Calculated properties

According to HSE06, Sr3AcSb2N [Immm] has a calculated band gap Eg of 1.0 eV.
At the r2SCAN level, AmMg2FeH8 [#164] shows a calculated band gap Eg of 0.0 eV.
At the HSE06 level, RbLiHfS3 [#63] shows a calculated band gap Eg of 2.5 eV.
At the r2SCAN level, NiPtGe2 [#31] shows a calculated band gap Eg of 0.0 eV.
According to HSE06, K4PtAs2 [R-3m] has a calculated band gap Eg of 0.8 eV.
According to GW (G0W0 from HSE06), Hg4ZnTe5 [#160] has a calculated band gap Eg of 0.3 eV.
According to HSE06, C4H12N2S2Zn [C2/c] has a calculated band gap Eg of 5.2 eV.
At the r2SCAN level, Zr6ZnGa [#200] shows a calculated band gap Eg of 0.0 eV.